First-principles data

hexagonal NaBeAs (P6_3/mmc) was studied in DFT (r2SCAN), where its effective longitudinal optical phonon frequency equals 31 meV.
Within DFT (r2SCAN), half-Heusler LiZnAs (F-43m) is found to have an effective longitudinal optical phonon frequency of 33 meV.
Ca3NF3 (Pm-3m) was studied in DFT (r2SCAN), where its effective longitudinal optical phonon frequency equals 64 meV.
Within DFT (r2SCAN), orthorhombic bismuth tantalate is found to have an effective longitudinal optical phonon frequency of 64 meV.
Zn2TeSe (P-4m2) was studied in r2SCAN+rVV10 and r2SCAN, where its effective longitudinal optical phonon frequency equals 28 meV.
Within DFT (r2SCAN), tetragonal Ca3BN3 (P4/mmm) is found to have an effective longitudinal optical phonon frequency of 59 meV.
monoclinic Pb3TiO5 (P2_1) was studied in DFT (r2SCAN), where its effective longitudinal optical phonon frequency equals 44 meV.
monoclinic BeCN2 (Cm) was studied in r2SCAN+rVV10 and r2SCAN, where its effective longitudinal optical phonon frequency equals 127 meV.
Within r2SCAN+rVV10 and r2SCAN, tetragonal In2Se2S (I4_1md) is found to have an effective longitudinal optical phonon frequency of 22 meV.
trigonal Nd2TeS2 (P-3m1) was studied in r2SCAN+rVV10 and r2SCAN, where its effective longitudinal optical phonon frequency equals 28 meV.
Within DFT (r2SCAN), monoclinic Cu2In2SiS6 (Cc) is found to have an effective longitudinal optical phonon frequency of 24 meV.
Within r2SCAN+rVV10 and r2SCAN, orthorhombic Sr2ScGaSe5 (Cmc2_1) is found to have an effective longitudinal optical phonon frequency of 25 meV.
Within r2SCAN+rVV10 and r2SCAN, orthorhombic K2CuVSe4 (Fddd) is found to have an effective longitudinal optical phonon frequency of 18 meV.
orthorhombic cadmium diphosphide was studied in DFT (r2SCAN), where its effective longitudinal optical phonon frequency equals 24 meV.
orthorhombic Pb3O2I2 (Pnma) was studied in r2SCAN+rVV10 and r2SCAN, where its effective longitudinal optical phonon frequency equals 24 meV.
Within DFT (r2SCAN), β-Al2TiO5 (Cmcm) is found to have an effective longitudinal optical phonon frequency of 93 meV.
Within r2SCAN+rVV10 and r2SCAN, rhombohedral KSmS2 (R-3m) is found to have an effective longitudinal optical phonon frequency of 36 meV.
orthorhombic Ca2ScAlS5 (Cmc2_1) was studied in DFT (r2SCAN), where its effective longitudinal optical phonon frequency equals 38 meV.
Y2(SO4)3 (R-3c) was studied in DFT (r2SCAN), where its effective longitudinal optical phonon frequency equals 63 meV.
orthorhombic YAgHfS4 (Imma) was studied in DFT (r2SCAN), where its effective longitudinal optical phonon frequency equals 34 meV.
Within r2SCAN+rVV10 and r2SCAN, triclinic Li3VO4·8H2O (P1) is found to have an effective longitudinal optical phonon frequency of 86 meV.
tetragonal SrAl4Sb2O12 (I4/m) was studied in DFT (r2SCAN), where its effective longitudinal optical phonon frequency equals 60 meV.
tetragonal Ba2ZrTiN4 (P4mm) was studied in DFT (r2SCAN), where its effective longitudinal optical phonon frequency equals 54 meV.
monoclinic BaB2Se4 (Cc) was studied in r2SCAN+rVV10 and r2SCAN, where its effective longitudinal optical phonon frequency equals 16 meV.